{"formula": "Hf2O5Pb", "sg": "Amm2", "xc": "DFT-r2SCAN", "cell volume per atom [A^3/atom]": 14.1}
{"formula": "Li8SiSr", "sg": "R-3m", "xc": "DFT-r2SCAN", "net magnetic moment μ [μ_B/atom]": 0.00}
{"formula": "AsNbSi", "sg": "P4/nmm", "xc": "DFT-PBEsol", "electrical resistivity of a square nanowire 8 nm wide at 300 K [μΩ·cm]": 81.1}
{"formula": "HoS2Tl", "sg": "R-3m", "xc": "r2SCAN+rVV10", "enthalpy of formation [eV atom⁻¹]": -1.74}
{"formula": "ordered Ge0.5Si0.5P", "sg": "P3m1", "xc": "r2SCAN+rVV10", "enthalpy of formation [eV atom⁻¹]": -0.07}
{"formula": "PbTe", "sg": "P63/mmc", "xc": "r2SCAN+rVV10", "crystal density [g/cm^3]": 8.06, "energy relative to competing phases [meV/atom]": 14, "cohesive energy (E_coh) [eV atom⁻¹]": 3.26, "measured": "PbTe (Fm-3m): cohesive energy = 465 kJ/mol (heats of formation); PbTe (altaite, Fm-3m): density = 8.16 g/cm³ (293 K)"}
{"formula": "Br5Ge6H", "sg": "P3m1", "xc": "DFT-r2SCAN", "remark": "or more", "largest principal value of the conduction-band effective mass tensor [m0]": 50, "largest principal effective mass of holes [m0]": 50}
{"formula": "cubic BH4Rb", "sg": "F-43m", "xc": "r2SCAN+rVV10", "net magnetic moment μ [μ_B/atom]": 0.00}
{"formula": "BPt", "sg": "P-3m1", "xc": "DFT (LDA)", "absorption length at 30.4 nm (TDDFT) [nm]": 12.7, "absorption length at 58.4 nm (TDDFT) [nm]": 5.5, "TDDFT reflectance at 30.4 nm [%]": 2.14, "TDDFT reflectance at 58.4 nm [%]": 25.1}
{"formula": "B2N2ThY", "sg": "C2/m", "xc": "DFT-r2SCAN", "net magnetic moment μ [μ_B/atom]": 0.00}
{"formula": "LaAlNb2O8", "sg": "P-3m1", "xc": "DFT-r2SCAN", "crystal density [g/cm^3]": 4.44, "energy relative to competing phases [meV/atom]": 164, "cohesive energy (E_coh) [eV atom⁻¹]": 6.69}
{"formula": "ISn", "sg": "R-3m", "xc": "r2SCAN+rVV10", "cell volume per atom [A^3/atom]": 44.7}